Simulation summary

formula  theory  remark  pressure P [GPa]
a-Si (mass density 2.332 g cm⁻³)  r²SCAN+rVV10  a learned potential made the glass  0.9
amorphous C52Si36H12 at 2.365 g/cm³  r²SCAN+rVV10  a learned potential made the glass  -5.8
a-C85Si15 (mass density 2.106 g cm⁻³)  r²SCAN+rVV10  a learned potential made the glass  -3.8
a-Si69H20N11 (mass density 2.355 g cm⁻³)  r²SCAN+rVV10  a learned potential made the glass  3.7
amorphous C65B18N17 at 2.546 g/cm³  r²SCAN+rVV10  a learned potential made the glass  2.6
a-Si75H20C5 (mass density 2.280 g cm⁻³)  r²SCAN+rVV10  a learned potential made the glass; the alloy has partly unmixed  3.4
a-B46H29C15N10 (mass density 1.851 g cm⁻³)  r²SCAN+rVV10  a learned potential made the glass  2.0
a-C60H23Si9O8 (mass density 2.259 g cm⁻³)  r²SCAN+rVV10  a learned potential made the glass  4.4
a-B54N46 (mass density 2.151 g cm⁻³)  r²SCAN+rVV10  a learned potential made the glass  -1.5
amorphous B58Si23N19 at 2.611 g/cm³  r²SCAN+rVV10  a learned potential made the glass  -0.4
a-Si73N27 (mass density 2.443 g cm⁻³)  r²SCAN+rVV10  a learned potential made the glass  -1.8
amorphous Si54C46 at 2.253 g/cm³  r²SCAN+rVV10  a learned potential made the glass  -7.8
a-Si38H35C27 (mass density 2.136 g cm⁻³)  r²SCAN+rVV10  a learned potential made the glass; the alloy has partly unmixed  -0.3
amorphous C40H38Si22 at 1.772 g/cm³  r²SCAN+rVV10  a learned potential made the glass  -1.9
a-C53B47 (mass density 2.710 g cm⁻³)  r²SCAN+rVV10  a learned potential made the glass  8.6
a-Si38B37H25 (mass density 2.259 g cm⁻³)  r²SCAN+rVV10  a learned potential made the glass  6.3